When hole carriers in AsPO₅ [#19] is calculated with r2SCAN + spin-orbit coupling (remark: The holes are so heavy that they may hop rather than move in bands, which the calculation assumes), the maximum S²σ/τ at room temperature is 12 ×10¹⁰ W/(m K² s), the maximum S²σ/τ at 600 K is 17 ×10¹⁰ W/(m K² s) and the maximum S²σ/τ at 900 K is 19 ×10¹⁰ W/(m K² s).
When electrons in the conduction band of PtAsP [#198] is calculated with HSE06 + spin-orbit coupling, the maximum S²σ/τ at room temperature is 15 ×10¹⁰ W/(m K² s), the maximum S²σ/τ at 600 K is 48 ×10¹⁰ W/(m K² s) and the maximum S²σ/τ at 900 K is 88 ×10¹⁰ W/(m K² s).